Simulation summary

At the PBEsol level, tantalum atoms randomly occupying aluminum lattice sites in cubic NiAl (Pm-3m) (2.8 per 100 lattice sites, or 6% of the Al sites, begun with parallel moments) shows a density of 6.60 g/cc and a volume change relative to the perfect crystal with the same number of lattice sites (uncertainty at least 0.5 percentage points) of 1.8 %.
According to HSE06, an added O atom (bonded to 1 Al at 1.72 Å and 1 Ga at 1.81 Å with an angle of 137°; 0.7 Å into the In0.5Ga0.5As from the interface) at an As dangling bond (backed by one Al, one Ga and one In) with O in place of the As (charge 0; 0.7 Å into the In0.5Ga0.5As from the interface) in a stack of Al<sub>2</sub>O<sub>3</sub>/In<sub>0.5</sub>Ga<sub>0.5</sub>As(001) stack (As-terminated substrate) (remark: one small model of the interface; the alloy is an ordered stand-in) has a ground-state O partial charge from intrinsic atomic orbitals of -0.87 e.
According to r²SCAN, a free-standing wire, 0.82 nm across and running along [10-10], of hexagonal TaSi<sub>2</sub> (P6<sub>2</sub>22) (30 atoms per repeat, as Ta10Si20) (remark: this method missed its lab check on elements' work functions) has a work function of 4.24 eV.
At the rev-vdW-DF2 level, an ordered monolayer of the aminosilane C11H19NSi (O-H* + R-SiMe2(NMe2) → O-SiMe2R* + HNMe2, R = benzyl) on hydroxylated α-quartz SiO<sub>2</sub>(0001) (9.7 geminal silanols/nm²) (1.95 molecules per nm², 2 per cell) (remark: not checked against measurements) shows a monolayer formation energy per molecule from the uncoated substrate and the vapor (negative values favorable) of -0.84 eV and a ΔE<sub>rxn</sub> per unit area (vs uncoated surface + gas, negative if exothermic) of -1.6 eV/nm².
According to HISS, P on C's site next to P on Si's site in 4H-SiC (P63mc) (on the hexagonal site of C and the quasi-cubic site of Si, net spin 0 μB at charge +2 and 1 μB at charge +1) (remark: one charge is never the lowest (negative U); the pair isn't bound at some charges; such barriers missed their lab check, and real ones can be far lower) has a classical barrier to hole trapping by the defect in charge state +1, from configuration-coordinate curves of 1.27 eV.
At the HSE06-D3(BJ)//r²SCAN+rVV10 level, the ligand transfer O* + MoF6 → O-MoF5* + F*, which hands F to a top Hf atom (originally bonded to 5 O) on bare amorphous HfO2 (1.19 nm² cell) (remark: not checked against measurements; a barrierless path may exist; a higher saddle may lie on the way; one patch of a glass that a learned potential made; the saddle may be that of another motion) shows an intrinsic barrier from the adsorbed state of -0.03 eV, a TS energy relative to separated reactants of -2.93 eV, a backward reaction barrier of 0.41 eV and a largest cumulative energy rise between any state and a later one on the reaction pathway of 0.00 eV.
At the DD-PBE0 on HSE06 geometries level, an osmium-on-gallium substitution in hexagonal GaN (charge 0, spin 1/2, about Cs symmetry, nucleus: Ga with 4 N at 1.94 to 1.97 Å, 3.32 Å from the atom with the most spin, mean of 2 alike) (remark: the isotropic part lacks core polarization) shows a gallium-69 contact hyperfine constant of 32.7 MHz and an axial hyperfine coupling constant b of ⁶⁹Ga (with A∥ = a + 2b) of 1.63 MHz.
According to HSE06+rVV10 on r²SCAN+rVV10 geometries, one Cd atom on a free-standing graphene membrane with a F-terminated nanopore made by removing one six-membered ring, with 6 rim atoms bearing one F each (remark: not checked against measurements) has a penetration barrier through the sheet from the landing site of 3.08 eV.
According to harmonic transition-state theory on optB88-vdW//rev-vdW-DF2, the reaction CH<sub>3</sub>CH* → CH<sub>3</sub>* + CH* on Si/Ti-terminated C54-TiSi<sub>2</sub>(131) (axes a < b < c) (remark: the same calculation in rev-vdW-DF2 missed its lab check on barriers) has a log10 k<sub>f</sub>(200 °C) in s⁻¹ of 0.5, a log10 k<sub>f</sub>(300 °C) in s⁻¹ of 2.8, a log10 k<sub>f</sub>(400 °C) in s⁻¹ of 4.4 and a log₁₀(k_−1/s⁻¹), reverse step, per site with θ = 1 for each reacting adsorbate, T = 300 °C of 2.5.
According to HSE06, a defect pair of an iron-on-gallium substitution and an indium-on-gallium substitution in β-Ga<sub>2</sub>O<sub>3</sub> (C2/m) (charge +1, spin 2, on the Ga site with 6 O at a mean 2.00 Å and the Ga site with 6 O at a mean 2.00 Å, about C1 symmetry, nucleus: In with 6 O at 2.06 to 2.21 Å, part of the defect, 3.12 Å from the atom with the most spin) (remark: the ground state is unsure; the isotropic part lacks core polarization) has an A<sub>iso</sub>(¹¹⁵In) of 18.5 MHz and a ¹¹⁵In dipolar hyperfine coupling T (A∥ = A<sub>iso</sub> + 2T) of 1.14 MHz.
According to r²SCAN+rVV10 on r²SCAN geometries, the recoil ejection of F from the surface of initially clean Mo(100) with 20.2 F atoms added per nm² (kick along the outward normal to the F atom, which has 1 F-Mo bond to the surface and is outermost, 0.79 nm² cell at 0 K) (remark: the same calculation in r2SCAN missed its lab check on differences between elements' cohesive energies; may be of another electronic state than r2SCAN's; not converged with the k-mesh) has a ΔE for removal of neutral F to infinity (all atoms frozen) of 6.06 eV.
At the r²SCAN ΔSCF on r²SCAN+rVV10 geometries level, a surface Al atom (bonded to 3 O, and to C of the adsorbate; 0.3 Å above the adsorbate-free surface's top heavy atom) beside intact adsorbed CF2 on bare, unpassivated (0001) surface of the α polymorph of Al<sub>2</sub>O<sub>3</sub> (coverage 0.73 per nm²) (remark: its lab check passed, but had no case like this; its calibration, in a metal, may not carry over; at best metastable, as a reacted form is lower) shows an Al 2p3/2 core ionization energy (relative to the vacuum level of the surface with no adsorbate, calibrated using one experimental peak) of 78.69 eV.
At the r²SCAN molecular dynamics level, one impact of a neutral 25 eV Br atom on β-phase Si<sub>3</sub>N<sub>4</sub>(0001), clean and reconstructed (incident along the normal, aimed at a point 0.1 Å from the highest Si atom, on a line that passes 0.10 Å from Si 0.6 Å below the top and 1.66 Å from N at the top, slab at 0 K, depths below the host's highest atom, negative above it) (remark: one trajectory, not a mean) shows a nearest-neighbor distance of the projectile at t = 68.2 fs of 2.49 angstrom, a nearest-neighbor distance of the projectile at t = 106.8 fs of 1.98 angstrom, a nearest-neighbor distance of the projectile at t = 136.5 fs of 2.37 angstrom, a nearest-neighbor distance of the projectile at t = 164.2 fs of 2.21 angstrom, a nearest-neighbor distance of the projectile at t = 228.3 fs of 2.50 angstrom and a nearest-neighbor distance of the projectile at t = 269.9 fs of 2.41 angstrom.
According to RPBE, diffusion of oxygen along the Σ3 (112)[1-10] symmetrical tilt grain boundary in face-centered cubic iridium (remark: the same calculation in r2SCAN missed its lab check) has an O interstitial migration barrier along [1-10] of 1.01 eV and an O interstitial migration barrier along [11-1] of 1.66 eV.
At the harmonic transition-state theory on RPBE//rev-vdW-DF2 level, the reaction Rh(acac)(cod)* + O* → Rh(cyclo[CH2CH2CHCHCH2CHCHCH])(acac)* + OH* on Rh(211) precovered with 7.9 O per nm² (1.78 nm² cell, acac: acetylacetonate, cod: 1,5-cyclooctadiene) (remark: the surface itself rearranges; the layer rearranges into a higher form than its reference, and a lower one may exist; may be too fast, as any rise to the separated fragments isn't counted) shows a log10 of the forward rate coefficient in s⁻¹ per surface site at 200 °C, for unit coverages of the reactants of -5.4, a log10 of the forward rate coefficient in s⁻¹ per surface site at 300 °C, for unit coverages of the reactants of -2.1 and a log10 of the forward rate coefficient in s⁻¹ per surface site at 400 °C, for unit coverages of the reactants of 0.2.
According to transition-state theory on r²SCAN+rVV10, the reaction La-O + H2 → La-H + H-O of one molecule with one La-O bond in amorphous phase of La<sub>2</sub>O<sub>3</sub> (at one 2.44 Å bond picked for a low transition state, with the attacked La bonded to 6 O, and the leaving O to 4 La at angles of 90°, 119° and 137° to the bond) (remark: not checked against measurements; a learned potential made the glass; may be several orders of magnitude too high; the search is unsure in glasses with a metal; the attacked bond doesn't fully break; no tunnelling or back reaction) has a decadic logarithm of the rate coefficient in s⁻¹ for a molecule in the site neighbouring the bond at 25 °C of 12.2 and a log10 of the number of reactions per bond per second at 25 °C when equilibrated with the gas at 1 bar of 4.1.
According to r²SCAN, an O atom (bonded to 1 In and 2 Zn; 3.14 Å from the defect) at an O vacancy (charge 0; the missing O was bonded to 1 In and 2 Zn; nearest metals Zn at 1.6 Å, Zn at 1.6 Å, In at 1.9 Å, Zn at 3.3 Å and Zn at 3.4 Å) in amorphous InZnO_x (In/Zn = 1/2) (remark: not checked against measurements; a learned potential made the glass; with the core hole its sign may differ) has a ΔE<sub>B</sub>(O 1s, initial state) with respect to the pristine-film O average of -0.27 eV and an O 1s BE shift (initial state only, same atom, defective minus pristine) of -0.04 eV.
According to PW6B95-D3(BJ)//ωB97X-D3(BJ), the gas-phase silylation Ni(dmap)2 + SiH2Cl2 → Ni(SiHCl2)(dmap) + Hdmap (Hdmap: 1-dimethylamino-2-propanol, dmap: 1-dimethylamino-2-propoxide) (remark: not checked against measurements; a ground state's spin is unsure) has a ΔH<sub>r</sub>(T = 298 K) of 114.9 kJ/mol.
At the r²SCAN + T-matrix level, a fluorine-on-oxygen substitution in rutile SnO<sub>2</sub> (P4<sub>2</sub>/mnm) (charge +1) (remark: not checked against measurements; the defect's scattering is probably a little low; a charged defect's resonance can depend on the cell's size) shows a f<sub>res</sub>,min from the phonon scattering phase shifts, sharp or broad resonance of 6.5 THz.
At the LAK on r²SCAN geometries level, an In atom (bonded to 6 O; 3.82 Å from the defect) at interstitial H (charge +1; as a hydroxyl; nearest metals Ga at 2.6 Å, In at 2.6 Å, In at 2.8 Å, In at 3.0 Å and In at 3.3 Å) in amorphous indium gallium zinc oxide with an atomic ratio of In:Ga:Zn = 4:1:1 (remark: such values missed their lab check, which had only other elements; a learned potential made the glass; the structure isn't a minimum in HSE06; includes a lasting rearrangement of the glass) shows a ¹¹⁵In quadrupolar coupling constant C_Q of 271 MHz.
According to HISS, a single N<sub>2</sub> molecule in an interstitial position in low-density (5.53 g/cm³) amorphous InGaZnO<sub>4</sub> (remark: a learned potential made the glass; not checked against measurements; a lower hop is often missed; one hop doesn't show how mobile it is) has a standard deviation of the lowest single-hop N<sub>2</sub> migration barrier over void-adjacent sites in charge state 0 of 1.19 eV.
At the r²SCAN on r²SCAN+rVV10 geometries level, a free-standing ZrO<sub>2</sub> slab (parent phase: tetragonal P42/nmc, orientation: (101), cation layers: 6) (indexed on a 3.6 × 3.6 × 5.2 Å cell, bare, doped with 1 Nb for Zr and 1 N for O per 45 Å² cell, dopants in the outermost cation layer) (remark: not checked against measurements) shows a solution energy of Nb taking up monoclinic NbON and giving off monoclinic ZrO<sub>2</sub> of 0.290 eV per Nb and a Δ(E<sub>vac</sub>,near − E<sub>vac</sub>,far) on doping (faces near to and far from the dopants) of -0.11 eV.
At the rev-vdW-DF2//r²SCAN+rVV10 level, the reaction O(g) → O(surface) on Ge(111), with one H on each top Ge atom, after adsorbing 7.2 O per nm² (1.25 nm² cell) (remark: r2SCAN+rVV10 missed its lab check on metals) shows a ΔE<sub>r</sub> averaged over coverage from 0 to this value of -5.62 eV.
According to HSE06-D3(BJ)//r²SCAN+rVV10, the etch step (*AsH)(*F)GaF2 → the surface without it + GaF3(g) (GaF3 leaving; once the site has reacted with 3 HF) on pristine GaAs(110) (1.35 nm² cell) (remark: it's only for a move to another site; its k-points omit Γ, so the gap may be too wide; the saddle may be that of another motion) has a calculated gap between the highest occupied and lowest unoccupied levels of the thin slab at the TS, including surface states of 2.10 eV.
According to r²SCAN molecular dynamics, one impact of a neutral 25 eV Cl atom on Si(100)-(2×1), with one Cl on each dimer atom (incident along the normal, on a line that passes 1.91 Å from Si 1.2 Å below the top and 0.14 Å from Si 2.5 Å below the top, slab at 0 K, depths below the host's highest atom, negative above it) (remark: one trajectory, not a mean) has a kinetic energy (KE) of the substrate atoms at a simulation time of 545.4 fs of 3.45 eV.
At the r²SCAN on r²SCAN+rVV10 geometries level, the reaction Zr-O + H2S → Zr-SH + H-O of one molecule with one Zr-O bond in amorphous phase of ZrO<sub>2</sub> (at one 2.23 Å bond picked for a low transition state, with the attacked Zr bonded to 6 O, and the leaving O to 4 Zr at angles of 96°, 100° and 121° to the bond) (remark: barely checked against measurements; a learned potential made the glass; other bonds change too; probably about 0.2 eV too low, to judge by coupled cluster on molecules; the search is unsure in glasses with a metal; the attacked bond doesn't fully break) shows a barrier height ΔE‡ relative to the infinitely separated molecule and glass of 1.50 eV.
According to r²SCAN+rVV10, a ferroelectric Pca2_1 Hf<sub>0.5</sub>Zr<sub>0.5</sub>O<sub>2</sub>(001) film sandwiched between N-terminated ZrN(111) electrodes under short-circuit conditions (8 cation planes thick, ordered alloy, rock-salt ZrN strained to fit the film, abrupt single-domain model, polarization counted from cubic fluorite, at the interface that the polarization points away from) (remark: not checked against measurements; the electrode is strained by up to 6.7%; an electrode reconstructed; the film reconstructed here) has an interplanar distance from the film's interfacial cation layer to the nearest electrode plane of 3.67 angstrom, a buckling of the interfacial electrode plane of 2.16 angstrom, an area-normalized Bader charge of the adjacent half-electrode of 3.28 e/nm², an avg. Bader charge, outermost film O of -1.36 e and a maximum height of the film's O atoms above its outermost cation plane of 1.34 angstrom.
At the harmonic transition-state theory on optB88-vdW//rev-vdW-DF2 level, (CH<sub>3</sub>)<sub>3</sub>CNH<sub>2</sub>(ads) → CH<sub>3</sub>C(CH<sub>2</sub>)(CH<sub>3</sub>)NH<sub>2</sub>(ads) + H(ads) on Ru(0001) at a CH<sub>3</sub> precoverage of 5.9 nm⁻² (1.02 nm² cell) (remark: the same calculation in rev-vdW-DF2 missed its lab check on clean surfaces' barriers; may be too fast, as any rise to the separated fragments isn't counted) shows a log10 k<sub>f</sub>(200 °C) in s⁻¹ of 6.3, a log10 k<sub>f</sub>(300 °C) in s⁻¹ of 7.4 and a log10 k<sub>f</sub>(400 °C) in s⁻¹ of 8.2.
At the r²SCAN molecular dynamics level, one impact of a neutral 25 eV F atom on free sheet of graphene (incident along the normal, aimed at a point 0.1 Å from the highest C atom, on a line that passes 0.10 Å from C at the top and 1.36 Å from C at the top, slab at 0 K) (remark: one trajectory, not a mean) shows a maximum depth d<sub>max</sub> of F below the topmost host atom (negative above it) of -0.82 angstrom, a distance of closest approach between the projectile and any C atom of 0.94 angstrom and a maximum recoil energy E<sub>r</sub>,max of C slab atoms of 16.13 eV.
At the harmonic transition-state theory on r²SCAN+rVV10//rev-vdW-DF2 level, Si<sub>2</sub>Cl<sub>6</sub>(ads) → SiCl<sub>2</sub>SiCl<sub>3</sub>(ads) + Cl(ads) on Si-terminated NiSi<sub>2</sub>(111), CO-precovered at 5.2 nm⁻² (1.15 nm² cell) (remark: the same calculation in rev-vdW-DF2 missed its lab check on clean surfaces' barriers; the surface itself rearranges; may be too fast, as any rise to the separated fragments isn't counted) shows a log10 k<sub>f</sub>(200 °C) in s⁻¹ of 0.7, a log10 k<sub>f</sub>(300 °C) in s⁻¹ of 2.6, a log10 k<sub>f</sub>(400 °C) in s⁻¹ of 4.0 and a log10 of the reactive uptake coefficient at 300 °C, excluding site blocking by the layer of -9.0.
According to HISS, near-interfacial V_O in an amorphous HfO<sub>2</sub>/SiO<sub>2</sub> bilayer, both layers amorphous (0.8 Å into the amorphous SiO2 from interface 1) (remark: one site in one model; one charge is only metastable; the same calculation in HSE06 missed its lab check) has a thermodynamic charge-state transition energy (0/-1) measured from the valence band top of amorphous HfO<sub>2</sub> of 7.67 eV.
At the rev-vdW-DF2 level, the reaction Cu(P(CH3)3)(Cp)* → Cu(Cp)* + P(CH3)3* on Al-terminated θ-CuAl2(001) precovered with 6.0 C2H5 per nm² (1.83 nm² cell) (remark: the surface itself rearranges; the layer rearranges into a higher form than its reference, and a lower one may exist; the search may have missed a lower arrangement of the layer; getting through the layer probably has a higher barrier) shows a stretched Cu-P bond length in the TS geometry (bond breaking) of 2.98 angstrom, a magnitude of the imaginary vibrational wavenumber at the saddle point, slab kept rigid of 29 1/cm, a net atomic Bader charges summed over the adsorbate in the transition state of -0.43 e and a change in forward activation energy on including zero-point energy of -0.02 eV.